TlAlPAs (P3m1) was studied in r2SCAN, where its density equals 5.588 g/cm³, its mean distance to the nearest neighbour equals 2.473 Å, its lattice constant a equals 4.120 Å, its lattice constant c equals 13.63 Å and its mean distance from the Tl site to its 4 nearest neighbours equals 2.612 Å.